Simulation summary

RPBE on r2SCAN+rVV10 geometries run on single Rh atom on freestanding pristine monolayer GaS (remark: not checked against measurements; may not be converged) finished: activation energy for penetration of the sheet from its lowest-energy site = 2.39 eV